When the decomposition of surface-bound CH₃C(O)NCH₂ to surface-bound CH₃C(O)NCH and hydrogen adatom on Cu(111) is calculated with harmonic transition-state theory on RPBE//rev-vdW-DF2, the log10 of the forward rate constant in s⁻¹ (200 °C) is 0.5, the log10 of the forward rate constant in s⁻¹ (300 °C) is 2.7, the log10 of the forward rate constant in s⁻¹ (400 °C) is 4.4, the log10 of the backward rate constant in s⁻¹ (300 °C, per site at unit coverages) is 8.4 and the log10 of the reaction probability per collision from the gas (300 °C) is -15.6. We ran transition-state theory on optB88-vdW//r²SCAN+rVV10 on tricarbonyl(trimethylenemethane)ruthenium adsorbed on a full inhibitor layer of tris(dimethylamino)(methyl)silane (bound by SiMe(NMe2)3 + H* → SiC5H15N2* + C2H7N; 0.7 per nm²) on methylated amorphous SiO₂ with 2.8 Si-CH₃/nm² and 1.4 OH/nm² (model of SiOCH) (1.45 nm² surface unit cell) (remark: not checked against measurements; one patch of a glass that a learned potential made; the slab may have a lower form; with estimated vibrations) and found that its log10 of the rate constant of molecular desorption in s⁻¹ (150 °C) is 9.7, its log10 of the rate constant of molecular desorption in s⁻¹ (250 °C) is 11.2 and its log10 of the rate constant of molecular desorption in s⁻¹ (350 °C) is 12.2. When the gas-phase reaction Ti(NMe2)4 → TiH(NMe2)3 + MeN=CH2 is calculated with transition-state theory on ωB97M-V//PBE0-D3(BJ) (remark: not checked against measurements), the log10 of the high-pressure rate constant in s⁻¹ (200 °C) is -9.1, the log10 of the high-pressure rate constant in s⁻¹ (300 °C) is -5.2 and the log10 of the high-pressure rate constant in s⁻¹ (400 °C) is -2.4. When RhF4 adsorbed on Si-terminated MnP-type RhSi(011) (axes b < a < c) is calculated with RPBE//rev-vdW-DF2 (remark: the same calculation in rev-vdW-DF2 missed its lab check), the adsorption energy (negative if bound) is -4.57 eV and the formation energy (against Rh(s), HF(g) and H2(g)) is 0.09 eV. When the gas-phase reaction Al(CH3CH(CH2)CH3)2(EtCp) → Al(CH3CH(CH2)CH3)(EtCp)(CH3) + CH3CHCH2 is calculated with optB88-vdW//PBE0-D3(BJ) (remark: the same calculation in ωB97M-V missed its lab check on main-group barriers; a bond opens before this saddle, over an unknown barrier), the activation enthalpy at 298 K (one step) is 151.0 kJ/mol. When wurtzite GaN with 16.7% Gd on the cation sublattice ((0001) growth plane, 0% biaxial strain, disorder represented by a single quasi-random Ga₄₀Gd₈N₄₈ supercell) is calculated with r²SCAN+rVV10 (remark: not checked against measurements), the longitudinal sound speed along c at open circuit is 6.75 km/s. We ran ωB97M-V//r²SCAN+rVV10 on H2O adsorbed on a full inhibitor layer of acetylacetone (enol) (bound by Hacac + OH* → C5H7O2* + H2O; 3.1 per nm²) on a-Ta₂O₅ with an OH site density of 4.7 sites/nm² (1.27 nm² surface unit cell) (remark: r2SCAN+rVV10 missed its lab check on layers' densities and losses; one patch of a glass that a learned potential made; the slab has a lower form) and found that its molecular adsorption energy (negative if bound) is -0.52 eV. We ran rev-vdW-DF2//r²SCAN+rVV10 on the reaction HfCp(NMe2)3 → C11H22HfN3* + H* (by C-H scission; HfCp(NMe2)3 = (cyclopentadienyl)tris(dimethylamido)hafnium) at a full inhibitor layer of bis(dimethylamino)dimethylsilane (bound by SiMe2(NMe2)2 → SiC4H12N* + C2H6N*; 1.3 per nm²), less one molecule per cell, on pristine W(110) (1.48 nm² surface unit cell) (remark: not checked against measurements) and found that its reaction energy (from the separated reactants to the adsorbed products) is -2.14 eV. When (Ca, Zr)-codoped w-AlN with Ca on 16.7% and Zr on 16.7% of cation sites ((0001) growth plane, +2% biaxial strain, disorder represented by a single quasi-random Al₃₂Ca₈Zr₈N₄₈ supercell) is calculated with LDA (remark: not checked against measurements), the longitudinal sound speed along c at open circuit is 7.76 km/s. We ran LAK on r²SCAN geometries on an O atom (bonded to 1 In, 1 Ga and 1 Zn; 3.82 Å from the defect) at an O vacancy holding two H (charge 0; as two H on metals; the missing O was bonded to 4 In; nearest metals In at 2.1 Å, In at 2.3 Å, In at 2.3 Å, In at 2.5 Å and Zn at 3.5 Å) in amorphous InGaZnO4 of low density (5.53 g/cm³) (remark: such values missed their lab check; a learned potential made the glass; the structure isn't a minimum in HSE06) and found that its quadrupole coupling C_Q of ¹⁷O is 5.03 MHz. We ran LAK on r²SCAN geometries on an O atom (bonded to 1 In and 3 Zn; 3.17 Å from the defect) at interstitial H (charge -1; as H on metal; nearest metals Zn at 1.7 Å, Zn at 1.7 Å, In at 2.7 Å, In at 3.0 Å and Zn at 3.0 Å) in amorphous indium-zinc oxide (1:5 In:Zn) (remark: such values missed their lab check; a learned potential made the glass; usually not the lowest form at this charge) and found that its quadrupole coupling C_Q of ¹⁷O is -0.47 MHz. We ran PBEsol on Rh(111) under 1.5% of biaxial compression and found that its work function is 5.33 eV. When a boron adatom on silver (111) is calculated with transition-state theory on RPBE with r²SCAN+rVV10's prefactor (remark: the same calculation in r2SCAN+rVV10 missed its lab check on barriers; only a scale, as the barrier is under 3 kT), the rate per path of hopping in the easiest direction (25 °C) is 1.5e+12 s⁻¹, the rate per path of hopping in the easiest direction (100 °C) is 2.1e+12 s⁻¹, the rate per path of hopping in the easiest direction (250 °C) is 3.2e+12 s⁻¹ and the rate per path of hopping in the easiest direction (400 °C) is 3.9e+12 s⁻¹. We ran r2SCAN on wurtzite AlN with 33.3% Y on the cation sublattice ((0001) growth plane, +2% biaxial strain, disorder represented by a single quasi-random Al₃₂Y₁₆N₄₈ supercell) (remark: not checked against measurements) and found that its longitudinal sound speed along c at open circuit is 7.90 km/s. We ran scalar-relativistic Hartree-Fock on an isolated neutral Li–Ne atom pair (lowest state identified, atoms colliding head-on, vs. initial relative kinetic energy) (remark: not checked against measurements) and found that its distance of closest approach (at 1 eV) is 1.477 Å, its distance of closest approach (at 3 eV) is 1.234 Å, its distance of closest approach (at 10 eV) is 0.994 Å, its distance of closest approach (at 30 eV) is 0.780 Å, its distance of closest approach (at 100 eV) is 0.529 Å and its distance of closest approach (at 300 eV) is 0.3117 Å. When an O atom (bonded to 2 Si at 1.65 to 1.66 Å with an angle of 139°; 2.6 Å from the defect's centre; 2.9 Å into the amorphous SiO2 from the Si/SiO2 interface at the channel's upper face) at an O vacancy (charge 0; 2.2 Å into the amorphous SiO2 from the Si/SiO2 interface at the channel's upper face) in a stack of film of Hf₀.₅Zr₀.₅O₂ on SiO₂-covered Si(001) is calculated with PBEsol ΔSCF on HSE06 geometries (remark: atoms' shifts narrowly missed their lab check; one small model of the interface), the core-level O 1s binding-energy shift (relative to the same atom without the defect) is -0.38 eV, the initial-state part of the O 1s shift (relative to the same atom without the defect) is -0.08 eV and the final-state (screening) part of the O 1s shift (relative to the same atom without the defect) is -0.30 eV. When the point defect Be_Ga in monoclinic gallium oxide (Wyckoff letter i, multiplicity 4, first shell of 4 O, mean neighbour distance 1.85 Å, atoms exchanged with the pure elements) is calculated with r²SCAN with HSE06 band edges (remark: not checked against measurements), the formation energy with Fermi level in mid gap is 0.15 eV and the most stable charge with Fermi level in mid gap is -1 e. We ran rev-vdW-DF2//r²SCAN+rVV10 on initially bare Ni(100), after adsorbing 8.3 S per nm² (0.96 nm² cell) (remark: its electronic state is in doubt; r2SCAN+rVV10 missed its lab check on level shifts) and found that its work function is 5.26 eV and its change in work function from the unmodified surface is 0.07 eV. When Al in place of Zr at the 180° domain wall on (100) in polar orthorhombic (Pca21) ZrO2 (with the tetragonal pattern reversed and the polar layers in register, charge -1, defect at (0, 0, 0) of the non-polar parent's cell, one defect per 51 Å² of wall, wall moving with oxygen crossing the cation plane) is calculated with r²SCAN+rVV10 (remark: not checked against measurements; the wall slides freely from some places; uncorrected for its images' field, which can attract the wall), the highest overall climb for the wall to pass the defect (easier direction) is 0.328 eV and the highest overall climb for the wall to pass the defect (harder direction) is 0.478 eV. When a short-circuited TaN(111)/Hf₀.₅Zr₀.₅O₂(001)/TaN(111) capacitor with a polar Pca2_1 film and N-terminated electrodes (8 cation planes thick, ordered alloy, rock-salt TaN strained to fit the film, abrupt single-domain model, polarization counted from cubic fluorite, polarity named as it started, planes counted from the interface that the polarization points away from) is calculated with r²SCAN+rVV10 (remark: not checked against measurements; the film didn't stay uniform, so its phase and any polarization are only the starting ones; an electrode reconstructed), the mean cation Bader charge in cation plane 7 is 2.67 e and the mean cation Bader charge in cation plane 8 is 2.59 e. We ran binary-encounter-Bethe (BEB) theory on Hartree-Fock orbitals with an ωB97M-V threshold on gaseous TiH3Cl (name: chlorotrihydridotitanium) (remark: not checked against measurements; Hartree-Fock's electronic state may differ from DFT's) and found that its total electron-impact ionization cross section at 12 eV is 0.0857 Å², its total electron-impact ionization cross section at 15 eV is 1.10 Å², its total electron-impact ionization cross section at 20 eV is 3.27 Å², its total electron-impact ionization cross section at 30 eV is 5.86 Å², its total electron-impact ionization cross section at 50 eV is 7.69 Å² and its total electron-impact ionization cross section at 70 eV is 7.99 Å². We ran LC-ωPBE-D3(BJ)/SMD//B3LYP-D4 on the aqueous reaction HF + SiCl2(OH)2 → HCl + SiFCl(OH)2 (undissociated molecules at 1 mol/L in pure water, no explicit solvent) (remark: checked against only a few measurements; the continuum hydrates HF too weakly) and found that its Gibbs energy of reaction at 25 °C is -41.6 kJ/mol. We ran r2SCAN on Hf₀.₅Zr₀.₅O₂:La (Pca2₁, 6.25% cation-site substitution, 1.56% of O sites vacant for charge balance) (ε = -3% (biaxial), (111) film, Hf₁₅Zr₁₅La₂O₆₃ SQS supercell, uniform P reversal, spacer and polar layers trading places) (remark: the same calculation in r2SCAN+rVV10 missed its lab check; real films switch at far lower fields) and found that its intrinsic coercive field from the path's steepest slope (forward) is 9.6 MV/cm and its intrinsic coercive field from the path's steepest slope (backward) is 5.2 MV/cm. We ran r²SCAN+rVV10 on a freestanding (100)-oriented brookite (Pbca) TiO₂ film 6 cation layers thick (planes indexed using lattice constants 9.2, 5.4, 5.1 Å, after adsorption of 1 H₂O on each face of the 28 Å² cell) (remark: not checked against measurements; these methods wrongly put other TiO2 phases below rutile) and found that its energy relative to the bulk rutile (P42/mnm) phase and free H2O at 0 K is 135.3 meV per cation and its energy of the crystal that it was cut from relative to the bulk rutile (P42/mnm) phase is -15.8 meV per cation. When a single Ru adatom on one layer of pseudomorphic Al on Ru(0001) is calculated with transition-state theory on r²SCAN+rVV10 (remark: not checked against measurements; the added element's arrangement is assumed), the rate per path of hopping in the easiest direction (25 °C) is 1.5e+06 s⁻¹, the rate per path of hopping in the easiest direction (100 °C) is 2.8e+07 s⁻¹, the rate per path of hopping in the easiest direction (250 °C) is 7.8e+08 s⁻¹ and the rate per path of hopping in the easiest direction (400 °C) is 4.9e+09 s⁻¹. When shear displacement of 1/2[11̄0] across the (111) slip plane in GaP (gallium phosphide) (F4̄3m) (shuffle set, n = 10×10²⁰ cm⁻³) is calculated with LDA on r²SCAN geometries (remark: not checked against measurements), the unstable stacking fault energy (also relaxed sideways) is 982 mJ/m². When Au at the Cu/TiN coincidence phase boundary with (111) planes facing each other and N-terminated TiN (one impurity atom per 0.66 nm², near-coincidence match of 4:3 surface cells, in-plane rotation 30°, misfit accommodated by straining TiN -2.4% and -2.4%) is calculated with PBEsol (remark: not checked against measurements; an idealized interface, with no sites tried inside the TiN), the segregation energy from a substitutional site in bulk Cu (negative if bound) (most stable site) is -0.03 eV. We ran TASK on r²SCAN geometries on InAs (F-43m) with Sn on 1.56% of the In sites (2.8×10²⁰ cm⁻³) (periodic array of neutral dopants, at the undoped r2SCAN+rVV10 lattice, no spin-orbit coupling) (remark: the same calculation in HSE06 missed its lab check; the sampled k-points may miss some valleys) and found that its optical effective mass of the electrons is 0.276 m_e and its unscreened plasma energy is 1.18 eV. When CH₃CHOH_ads on molybdenum (110) is calculated with rev-vdW-DF2, the shortest bond from adsorbate C to surface Mo is 2.27 Å, the shortest bond from adsorbate H to surface Mo is 2.08 Å, the shortest bond from adsorbate O to surface Mo is 2.24 Å, the longest C-H bond length within the adsorbate is 1.15 Å, the C-C bond length within the adsorbate is 1.53 Å and the C-O bond length within the adsorbate is 1.51 Å. We ran r²SCAN with semicore states on an O atom (bonded to 1 In and 3 Zn at 1.89 to 2.14 Å) in amorphous indium-zinc oxide (1:3 In:Zn) (undefected host, quenched structure no. 1) (remark: such values missed their lab check; a learned potential made the glass) and found that its quadrupole coupling C_Q of ¹⁷O is 1.90 MHz. We ran r²SCAN ΔSCF on r²SCAN+rVV10 geometries on a C atom (in C6H15O3Si; bonded to 2 H, O and C; one of 2 alike) of reacted Si(OEt)4 (split into C6H15O3Si (on Si) and C2H5O (on Si)) on bare Si(100), with buckled dimers (p(2×2)) (coverage 0.85 per nm²) (remark: not checked against measurements; other products may be lower) and found that its initial-state part of the C 1s shift (relative to C bonded to 2 H, O and C in gaseous Si(OEt)4) is 1.89 eV. When Ti-alloyed polar Pca2₁ ZrO₂ with Ti on 18.8% of cation sites (unstressed, disorder represented by a single Zr₂₆Ti₆O₆₄ quasirandom cell) is calculated with r²SCAN+rVV10, the mean static permittivity (at fixed strain) is 34.8, the static permittivity along the long axis a (at fixed strain) is 25.0, the static permittivity along b (at fixed strain) is 38.9 and the static permittivity along the polar axis c (at fixed strain) is 40.5.